DFT results

CCSD(T)//ωB97X-D3(BJ) gives the gas-phase dissociation ClNO2 → ClNO + O (remark: not checked against measurements) a bond cleavage energy at 0 K of 2.89 eV.
ωB97M-V//ωB97X-D3(BJ) predicts that the gas-phase dissociation ZnMe(dmae) → Zn(dmae) + CH3 (dmae: 2-dimethylaminoethoxo) (remark: not checked against measurements) has a bond cleavage energy at 0 K of 3.23 eV.
PBE0-D3(BJ)//ωB97X-D3(BJ) predicts that the dissociation of GeOF2 into GeOF and F in the gas phase (remark: not checked against measurements) has a bond cleavage energy at 0 K of 4.34 eV.
ωB97M-V//ωB97X-D3(BJ) gives the gas-phase dissociation Rh(allyl)(CO)2 → Rh(allyl)(CO) + CO (remark: not checked against measurements) a bond cleavage energy at 0 K of 1.78 eV.
PBE0-D3(BJ)//ωB97X-D3(BJ) predicts that the dissociation of CHF2 into CF2 and H in the gas phase (remark: not checked against measurements) has a bond cleavage energy at 0 K of 2.90 eV.
B2GP-PLYP-D3(BJ)//ωB97X-D3(BJ) gives the gas-phase dissociation FeCpMe(CO) → FeMe(CO) + Cp (remark: not checked against measurements; spin-contaminated) a bond cleavage energy at 0 K of 2.95 eV.
CCSD(T)//ωB97X-D3(BJ) gives the gas-phase dissociation BMe2(NMe3) → BMe2 + NMe3 (remark: not checked against measurements) a bond cleavage energy at 0 K of 1.13 eV.
ωB97M-V//ωB97X-D3(BJ) gives the gas-phase dissociation Ge(tBu)Cl3 → GeCl3 + tBu (remark: not checked against measurements) a bond cleavage energy at 0 K of 3.12 eV.
r²SCAN-D4//ωB97X-D3(BJ) gives the Ga + NH2 dissociation channel of the isolated Ga(NH2) molecule (remark: not checked against measurements) a bond cleavage energy at 0 K of 3.57 eV.
PBE0-D3(BJ)//ωB97X-D3(BJ) gives the gas-phase dissociation SeH(iPr) → SeH + iPr (remark: not checked against measurements) a bond cleavage energy at 0 K of 2.50 eV.
ωB97M-V//ωB97X-D3(BJ) predicts that the gas-phase dissociation Si(tBu)Cl2 → SiCl2 + tBu (remark: not checked against measurements) has a bond cleavage energy at 0 K of 1.55 eV.
B2GP-PLYP-D3(BJ)//ωB97X-D3(BJ) predicts that the gas-phase dissociation AsCl2(NEt2) → AsCl2 + NEt2 (remark: not checked against measurements) has a bond cleavage energy at 0 K of 2.59 eV.
B2GP-PLYP-D3(BJ)//ωB97X-D3(BJ) predicts that the gas-phase dissociation IrCp(CO)(OH2) → Ir(CO)(OH2) + Cp (remark: not checked against measurements) has a bond cleavage energy at 0 K of 3.03 eV.
ωB97M-V//ωB97X-D3(BJ) predicts that the Co + SiH3 dissociation channel of the isolated Co(SiH3) molecule (remark: not checked against measurements) has a bond cleavage energy at 0 K of 2.67 eV.
CCSD(T)//ωB97X-D3(BJ) predicts that the gas-phase dissociation SiH2(tBu) → SiH(tBu) + H (remark: not checked against measurements) has a bond cleavage energy at 0 K of 2.90 eV.
CCSD(T)//ωB97X-D3(BJ) gives the reaction PtBr(CO)(g) → PtBr(g) + CO(g) (remark: not checked against measurements) a bond cleavage energy at 0 K of 2.51 eV.
ωB97M-V//ωB97X-D3(BJ) gives the gas-phase dissociation AsEt → As + C2H5 (remark: not checked against measurements) a bond cleavage energy at 0 K of 2.26 eV.
CCSD(T)//ωB97X-D3(BJ) predicts that the dissociation of IrO(OH) into Ir(OH) and O in the gas phase (remark: not checked against measurements; some of this molecule's thresholds have a large triples correction; includes a large, rough spin-orbit shift) has a bond cleavage energy at 0 K of 6.06 eV.
ωB97M-V//ωB97X-D3(BJ) predicts that the gas-phase dissociation Fe(C4H6)(CO)3 → Fe(C4H6)(CO)2 + CO (ligand: butadiene) (remark: not checked against measurements; the double hybrid and the other functionals disagree; a ground state's spin is unsure) has a bond cleavage energy at 0 K of 1.51 eV.
ωB97M-V//ωB97X-D3(BJ) gives the gas-phase dissociation GeF4(NCMe) → GeF4 + MeCN (NCMe: acetonitrile) (remark: not checked against measurements) a bond cleavage energy at 0 K of 0.33 eV.
B2GP-PLYP-D3(BJ)//ωB97X-D3(BJ) gives the dissociation of PS2 into PS and S in the gas phase (remark: not checked against measurements) a bond cleavage energy at 0 K of 3.15 eV.
PBE0-D3(BJ)//ωB97X-D3(BJ) predicts that the gas-phase dissociation MoMeF3 → MoF3 + CH3 (remark: not checked against measurements) has a bond cleavage energy at 0 K of 2.26 eV.
ωB97M-V//ωB97X-D3(BJ) predicts that the gas-phase dissociation WO2H(OiPr) → WO2H + OiPr (remark: not checked against measurements) has a bond cleavage energy at 0 K of 5.11 eV.
r²SCAN-D4//ωB97X-D3(BJ) gives the dissociation of Si2H5 into SiH3SiH and H in the gas phase (remark: not checked against measurements) a bond cleavage energy at 0 K of 3.28 eV.